First-principles data

| formula | symmetry | method | result |
|---|---|---|---|
| tetragonal VPd15Sn4 | No. 123 | r2SCAN | fractional change in magnetic moment per fractional change in volume 1.51; bulk modulus B 169 GPa |
| triclinic AsTeSe2 | No. 1 | r2SCAN+rVV10 | ⟨V_Bader⟩(As) 24.2 Å3; ⟨V_Bader⟩(Te) 37.9 Å3; ⟨V_Bader⟩(Se) 32.6 Å3 |